DFT results

Within LAK on r²SCAN geometries, an In atom (with a share of the trapped electrons; neighbours O at 2.05, 2.20, 2.28 and 2.52 Å; nearest metal In at 2.97 Å; 1.61 Å from the defect) at an O vacancy with one H 4.1 Å away (charge -1; as H on metal; the missing O was bonded to 1 In and 2 Ga; the metals nearest to the vacant site are In at 1.6 Å, In at 1.6 Å, In at 2.9 Å, In at 3.2 Å and Ga at 3.5 Å) in amorphous In-Ga mixed oxide with a molar In-to-Ga ratio of 2:1 (remark: such values missed their lab check, which had only other elements; a learned potential made the glass; metals trap two of the electrons, and in HSE06 such forms are almost never as stable as charge +1) is found to have a ¹¹⁵In C_Q of -426 MHz and a quadrupolar asymmetry parameter ηQ of 0.47.